Computed values

r2SCAN meta-GGA predicts that the (110) surface of GdRu2Al10 (Cmcm) has a surface energy γ of 1.59 J/m2.